DFT results

## MoY6O12 (R-3)
r2SCAN+D3(BJ) results
hole conductivity effective mass (directional harmonic mean): 2.161 m_0

## InAg2AsTe4 (I-4)
r2SCAN results
hole conductivity effective mass (directional harmonic mean): 0.691 m_0

## wolframite-type MgWO4 (P2/c), -0.75% uniaxial strain along [100]
mBJ results
hole conductivity effective mass (directional harmonic mean): 3.140 m_0

## CaS2C2O6F6 (R-3), biaxial ε∥ = +2.4%, (0001) plane
rev-vdW-DF2 results
remark: doubtful
hole conductivity effective mass (directional harmonic mean): 6.103 m_0

## ZnLiNaO2 (P3m1), [0001] axis strained uniaxially by -2.4%
LDA results
hole conductivity effective mass (directional harmonic mean): 1.034 m_0
elastic strain energy: 2.486 meV atom⁻¹
uniaxial stress (tension positive): -2.786 GPa

## TlSrO6Br (P312)
LDA results
remark: doubtful
hole conductivity effective mass (directional harmonic mean): 5.400 m_0

## In3BP2As2 (Cmm2)
HLE17 results
remark: doubtful
hole conductivity effective mass (directional harmonic mean): 0.153 m_0

## YAgF4 (P4/mmm), lattice fixed to that of AgSbF4
LDA results
remark: doubtful
hole conductivity effective mass (directional harmonic mean): 5.928 m_0